Calculated properties

Sc5GaS4 [I4/m] | r2SCAN+rVV10 | B0 98 GPa
Gd2Zn [I4/mmm], (110) face | r²SCAN | electron work function 3.57 eV